Relaxed structures from a DFT study of the aqueous oxidation of the Si-C bond of Si(OSiH3)(OH)2-CH3 (a cluster model of a low-k organosilicate) by H2O2 with F⁻; 3 further explicit waters, its parts already together, multistep oxidation

They can include metastable forms and fragments. Learned potentials proposed many of the starting structures.

The reactants' complex (1 C, 1 F, 16 H, 8 O and 2 Si atoms, charge -1, singlet), relaxed in B3LYP-D4 in a continuum of water:
28
pbc="F F F"
O -0.433 1.665 0.423
Si -1.434 0.373 0.216
O -0.614 -1.026 0.507
O -1.914 0.264 -1.349
Si -1.509 0.325 -2.941
C -2.902 0.597 1.305
O 3.002 -0.584 0.878
O 3.245 -1.825 0.184
F 1.061 -1.084 2.406
O 1.955 1.352 -0.767
O 0.603 1.444 3.124
O 1.104 -1.834 -1.452
H 0.456 1.61 -0.026
H 0.016 -1.067 1.298
H -1.528 -1.042 -3.512
H -2.506 1.164 -3.649
H -0.158 0.914 -3.113
H -3.422 1.54 1.074
H -3.613 -0.233 1.173
H -2.595 0.623 2.363
H 2.251 -0.812 1.525
H 2.492 -1.864 -0.472
H 2.363 0.63 -0.227
H 1.776 0.948 -1.63
H 0.808 0.493 2.954
H 0.23 1.735 2.269
H 0.415 -1.597 -0.782
H 0.852 -2.711 -1.778

The products' complex (1 C, 1 F, 16 H, 8 O and 2 Si atoms, charge -1, singlet), relaxed in B3LYP-D4 in a continuum of water:
28
pbc="F F F"
O -1.388 -0.657 1.055
Si -1.357 0.472 -0.111
O -0.697 1.885 0.361
O -2.874 0.805 -0.577
Si -4.186 0.415 -1.491
C -0.156 0.534 -2.563
O 1.308 -2.279 4.371
O -0.51 -0.178 -1.372
F 0.927 -1.097 2.064
O 1.753 -1.596 -0.428
O 1.655 1.414 1.552
O 3.224 0.713 -0.653
H -0.513 -0.875 1.5
H 0.196 1.811 0.804
H -3.787 -0.492 -2.594
H -5.196 -0.254 -0.638
H -4.754 1.664 -2.049
H 0.493 1.392 -2.327
H 0.386 -0.156 -3.224
H -1.056 0.895 -3.086
H 2.178 -1.99 4.682
H 1.185 -1.821 3.498
H 1.531 -1.514 0.532
H 0.956 -1.231 -0.866
H 2.287 1.282 0.809
H 1.447 0.492 1.847
H 2.785 -0.176 -0.627
H 4.159 0.54 -0.469

An intermediate (1 C, 1 F, 16 H, 8 O and 2 Si atoms, charge -1, singlet), relaxed in B3LYP-D4 in a continuum of water:
28
pbc="F F F"
O 0.365 -1.713 -1.376
Si -0.094 -0.207 -0.792
O 0.814 0.411 0.483
O -1.335 -0.935 0.223
Si -1.533 -2.472 0.754
C -1.288 0.946 -1.66
O 2.488 -0.204 -2.156
O 1.259 0.553 -2.007
F 1.905 2.85 -1.936
O -2.633 0.804 1.866
O -0.171 0.385 3.076
O 3.47 0.5 0.275
H 1.202 -1.678 -1.871
H 0.447 0.294 1.39
H -0.298 -3.026 1.368
H -2.592 -2.449 1.797
H -1.975 -3.391 -0.326
H -1.987 1.38 -0.929
H -1.889 0.359 -2.375
H -0.809 1.764 -2.216
H 2.992 0.022 -1.327
H 1.617 1.847 -1.954
H -2.244 0.217 1.17
H -2.674 1.682 1.457
H -0.214 -0.483 3.504
H -1.099 0.579 2.804
H 3.777 1.419 0.276
H 2.497 0.548 0.48
